Calculated properties

Mn7C [P2/m]
functional: r²SCAN
maximum on-site magnetic moment: 4.08 μB
magnetisation μ0M: 0.05 T
abs(P(EF)): 0.00 %

Pr4Mn8GeSi3C4 [Pm]
functional: r²SCAN
remark: 4f moments left out
maximum on-site magnetic moment: 2.54 μB
magnetisation μ0M: 0.00 T
abs(P(EF)): 0.00 %
energy advantage of parallel spin alignment over the best alternative arrangement: -92 meV per magnetic atom

monoclinic Li8Mn3Hf4O15 [Cm]
functional: r2SCAN+U
crystallographic density Dx: 6.06 g/cm3
formation energy with respect to competing phases: 49 meV per atom

monoclinic In2Sn3Si2 [Pm]
functional: r²SCAN
V/N: 28.7 Å^3/atom

tetragonal NiPd2Zn [I4/mmm]
functional: r2SCAN+DMFT at 600 K with a fixed double counting, paramagnetic
Eg (DMFT, paramagnetic): 0.0 eV
largest unscreened (instantaneous) local moment along one axis within DMFT: 0.99 μB
maximum single-axis long-lived local moment of the paramagnetic phase from DMFT: 0.53 μB

orthorhombic ScAl3O6 [Pbca]
functional: r²SCAN
crystallographic density Dx: 3.49 g/cm3
formation energy with respect to competing phases: 55 meV per atom
E_coh: 6.58 eV per atom

(170)-oriented orthorhombic Nb2WCoB3 surface [Cmcm]
functional: r²SCAN
surface energy: 3.52 J/m^2

cubic Rb7Ag8F24 [Pm-3m]
functional: r²SCAN
ΔEf: -2.00 eV per atom

Be4SiC3 [R-3m]
functional: r²SCAN
ΔEf: -0.04 eV per atom

rhombohedral Zn2TiMoN4 [R3m]
functional: r²SCAN
calculated Eg: 0.40 eV

La3TiO6 [Pm]
functional: the learned potential PET-MAD, at its own relaxed structure and not DFT's
equilibrium volume predicted by a machine-learned interatomic potential: 14.18 Å^3/atom
formation energy ΔEf with structures relaxed and evaluated by a machine-learned interatomic potential: -3.568 eV per atom
ΔE_MLIP vs. competing phases (all phases MLIP-relaxed): 35 meV per atom

orthorhombic Nb2Cr4C3 [Pnma], no spin
functional: r²SCAN
crystallographic density Dx: 7.23 g/cm3
E_coh: 5.67 eV per atom
density of states at the Fermi level: 0.675 per eV per atom